DFT results

ωB97M-V//ωB97X-D3(BJ) gives the exit-channel complex of the gas-phase ZrF4 + AlCl3 → ZrClF3 + AlCl2F ligand exchange (in the singlet electronic state) (remark: not checked against measurements) a relative enthalpy ΔH at 298 K (isolated reactants taken as zero) of -146.8 kJ mol⁻¹.
ωB97M-V//ωB97X-D3(BJ) predicts that an intermediate complex in the gas-phase oxidative addition reaction of RhCl(PF3) with SiH4 yielding RhH(SiH3)Cl(PF3) (triplet PES, product bonds already made and reactant bonds still in place) (remark: not checked against measurements) has a relative enthalpy ΔH at 298 K (isolated reactants taken as zero) of -58.3 kJ mol⁻¹.
r2SCAN-D4//ωB97X-D3(BJ) predicts that a ligand-exchange intermediate for In(CH3)3(g) + AlI3(g) → In(CH3)2I(g) + Al(CH3)I2(g) (singlet spin state, has both the bonds the reaction breaks and those it forms, lies off the path) (remark: not checked against measurements) has a relative enthalpy ΔH at 298 K (isolated reactants taken as zero) of -121.1 kJ mol⁻¹.
PW6B95-D3(BJ)//ωB97X-D3(BJ) gives the product complex of the gas-phase protolysis Ru(EtCp)2 + CH3OH → Ru(CH3O)(EtCp) + EtCpH (singlet; EtCpH: 1-ethylcyclopentadiene) (remark: not checked against measurements) a relative enthalpy ΔH at 298 K (isolated reactants taken as zero) of 128.4 kJ mol⁻¹.
r2SCAN-D4//ωB97X-D3(BJ) gives the exit-channel complex of the gas-phase SnCl4 + Al(C2H5)3 → Sn(C2H5)Cl3 + Al(C2H5)2Cl ligand exchange (in the singlet electronic state) (remark: not checked against measurements) a relative enthalpy ΔH at 298 K (isolated reactants taken as zero) of -176.0 kJ mol⁻¹.
PBE0-D3(BJ)//ωB97X-D3(BJ) predicts that the reactant complex of the gas-phase oxidative addition Ru(tmm)(CO)2 + CH4 → RuH(CH3)(tmm)(CO)2 (singlet; tmm: trimethylenemethane) (remark: not checked against measurements) has a relative enthalpy ΔH at 298 K (isolated reactants taken as zero) of -34.9 kJ mol⁻¹.
PW6B95-D3(BJ)//ωB97X-D3(BJ) gives the pre-reaction complex of the gas-phase protolysis RhF6 + N2H4 → Rh(NH2NH)F5 + HF (quartet state) (remark: not checked against measurements) a relative enthalpy ΔH at 298 K (isolated reactants taken as zero) of -324.0 kJ mol⁻¹.
PBE0-D3(BJ)//ωB97X-D3(BJ) gives an intermediate of the gas-phase ligand exchange Rh(Me-amd)(CO)2 + AlH3 → RhH(CO)2 + AlH2(Me-amd) (singlet, with both the old and the new bonds; Me-amd: N,N'-dimethylacetamidinate) (remark: not checked against measurements) a relative enthalpy ΔH at 298 K (isolated reactants taken as zero) of -212.2 kJ mol⁻¹.
ωB97M-V//ωB97X-D3(BJ) gives a ligand-exchange intermediate for HfF4(g) + AlH3(g) → HfHF3(g) + AlH2F(g) (S = 0, new bonds formed and old bonds not yet broken) (remark: not checked against measurements) a relative enthalpy ΔH at 298 K (isolated reactants taken as zero) of -109.5 kJ mol⁻¹.
r2SCAN-D4//ωB97X-D3(BJ) gives an intermediate of the gas-phase ligand exchange HfF4 + Al(CH3)2Cl → HfClF3 + Al(CH3)2F (singlet, with both the old and the new bonds) (remark: not checked against measurements) a relative enthalpy ΔH at 298 K (isolated reactants taken as zero) of -115.9 kJ mol⁻¹.
PBE0-D3(BJ)//ωB97X-D3(BJ) gives the reactant complex of the gas-phase reaction CoCp(CO)2 + Si(OH)(NH2)3 → Co(OSi(NH2)3)(CO)2 + CpH (singlet; second reactant: a molecular model of a silanol on nitride; surface modeled: silicon nitride) (remark: not checked against measurements) a relative enthalpy ΔH at 298 K (isolated reactants taken as zero) of -26.0 kJ mol⁻¹.
ωB97M-V//ωB97X-D3(BJ) predicts that the product complex of the gas-phase silylation Ni(CH2CHCH2)Cp + SiH4 → Ni(SiH3)Cp + CH3CHCH2 (in the singlet electronic state) (remark: not checked against measurements) has a relative enthalpy ΔH at 298 K (isolated reactants taken as zero) of -62.5 kJ mol⁻¹.